DFT results

compound & symmetry & case & functional & remark & ΔE_sub [eV] \\
\hline
BiSb3Se6 & #8 & Mg on the Sb site (Mg_{Sb}) (site 1 of 3), 1/9 substitution & optB88-vdW & doubtful: it includes the strain energy of another functional's geometry & -1.71 \\
HfZrCN & #156 & Mo on the Hf site (Mo_{Hf}), 1/9 substitution & r2SCAN & - & 2.25 \\
ordered Zr0.75Ti0.25N & #123 & Pb on the Zr site (Pb_{Zr}) (site 1 of 2), +0.75% biaxial strain in the (001) plane, 1/12 doping & PBE & - & 7.05 \\
WMo3SSe7 & P3m1 & I substituting for Se (site 1 of 7), 1 in 21 & PBE+D3(BJ) & - & 1.34 \\
alpha-Si3N4 & #159 & B on the Si site (B_{Si}) (site 2 of 2), 1/12 substitution & PBE+D3 & doubtful: it includes the strain energy of another functional's geometry & 2.58 \\
NbW3S2Se6 & #156 & Te on the Se site (Te_{Se}) (site 1 of 6), 1/18 substitution & rev-vdW-DF2 & - & 0.84 \\
Cu2Sb & #129 & Ni on the Cu site (Ni_{Cu}) (12-fold site), -1.5% biaxial strain in the (001) plane, 1/16 doping & PBE & - & -0.40 \\
NbWTe4 & #187 & P on the Te site (P_{Te}) (next to 3 W), 1/16 substitution & rev-vdW-DF2 & - & 0.32 \\
HfTaTe4 & #10 & I on the Te site (I_{Te}) (next to 2 Hf and 1 Ta), 1/16 substitution & PET-OMAD-S (machine-learned potential) & doubtful: it includes the strain energy of another functional's geometry & -0.08 \\
chalcopyrite MgGeP2 & - & Bi on the Ge site (Bi_{Ge}), 1/8 substitution & PBEsol & - & 1.60 \\
ordered Hg0.75Zn0.25Te & #215 & Sb on the Te site (Sb_{Te}), 1/16 substitution & PBEsol & doubtful & 0.86 \\
Mg2Ag & #139 & In on the Mg site (In_{Mg}), 1/18 substitution & PBEsol & doubtful & 0.10 \\
W2MoSi6 & #69 & As on the Si site (As_{Si}) (next to 1 Mo, 5 Si and 4 W), 1/18 substitution & PBEsol & doubtful & 1.27 \\
HfC & #139 & O on the C site (O_{C}), +1% biaxial strain in the (001) plane, 1/16 doping & SevenNet-0 (machine-learned potential) & - & -3.89 \\
WS3 & #221 & Mo on the W site (Mo_{W}), 1/8 substitution & PBEsol & - & 0.11 \\
ordered Ba0.5Sr0.5TiO3 & #99 & P on the O site (P_{O}) (site 2 of 4), 1/24 substitution & PBE & - & 7.45 \\